| Formula | Symmetry | Case | Theory | Remark | Result |
|---|---|---|---|---|---|
| Ti3Mo2Pd | P4/mmm | - | revTPSS | - | calculated E_gap 0.00 eV |
| HfAsP | P4/nmm | - | GGA-PBEsol | without LO-TO splitting | highest phonon wavenumber at q = 0 (without LO–TO splitting) 331 1/cm |
| Ca3At4I2 | P-1 | - | PET-MAD-S 1.6+D3(BJ) (machine-learned potential) | - | G_H 7.34 GPa; E_VRH 18.50 GPa; highest Gamma-point phonon wavenumber of the calculated cell 190.3 1/cm; mixing enthalpy with respect to P-3m1 CaAt2 and P-3m1 CaI2 26.34 meV/atom; polycrystalline Poisson's ratio ν (Hill average) 0.261 |
| PtCa2Se | P4/mmm | fixed Ba2PtSe cell | r²SCAN | - | mean nearest-neighbour (NN) spacing 3.261 Å; avg. NN distance at the Ca site (6 neighbors) 3.263 Å |
| HfMn2S6 | P-3m1 | - | LDA | doubtful: it includes the strain energy of another functional's geometry | formation energy -0.90 eV/atom |
| SnCaAu2Se2Te2 | C2 | - | r²SCAN | - | mean nearest-neighbour (NN) spacing 2.566 Å; avg. NN distance at the Sn site (4 neighbors) 2.691 Å |
| Ti6SiAs | Pm-3 | - | r²SCAN | - | formation energy -0.52 eV/atom |
| Li2K2SeTe | P4mm | - | GGA-PBEsol | - | lowest optical phonon frequency at Γ (imaginary shown as negative) 79.40 1/cm; directionally averaged lattice thermal conductivity κ_L at room temperature 1.969 W/m-K; basal-plane (⊥ c) lattice thermal conductivity at room temperature 2.361 W/m-K; c-axis lattice thermal conductivity at room temperature 1.184 W/m-K; average κ_L at room temperature (isotopically pure) 2.014 W/m-K; mean high-frequency relative permittivity 4.387 |